| formula | system | functional | remark | energy gained on binding F from an interstitial site 5.3 Å deep in the Si (positive if bound), with E<sub>F</sub> at the Si valence-band maximum [eV] |
|---|---|---|---|---|
| regular Si-Si bond with added F near the interface of Si<sub>4</sub>O<sub>5</sub>N<sub>2</sub> on Si(001) | distance from interface 2 into the amorphous Si<sub>4</sub>O<sub>5</sub>N<sub>2</sub>: 0.1 Å | r²SCAN | one site in one model; a lower state of another sort isn't counted; not checked against measurements | 0.76 |